Li2MgCl4 in Pna2_1 by DFT-r2SCAN -> formation energy -2.1 eV/atom
TaMoS4 in P3m1 by rev-vdW-DF2 -> formation energy -1.0 eV/atom